Q: What does r2SCAN + transition-state theory with r2SCAN vibrations give for the W adatom on the Si-terminated (112) surface of C11b WSi2 (most stable of the surface-atom displacements tried in the original surface cell) (remark: this method missed its lab check on pure metals' adatoms; its lowest form is W on Si's site plus Si adatom; a lower path may exist; may depend on the cell's size; uses lower magnetic states in which it wasn't relaxed; this form of the face wouldn't be stable in equilibrium; may not be converged with the cell's size)?
A: The lg(δD) for surface mass transport parallel to [11-1], δD in cm³/s, T = 100 °C, stoichiometric crystal is -62.7, the lg(δD) for surface mass transport parallel to [11-1], δD in cm³/s, T = 300 °C, stoichiometric crystal is -43.4 and the lg(δD) for surface mass transport parallel to [11-1], δD in cm³/s, T = 400 °C, stoichiometric crystal is -38.1.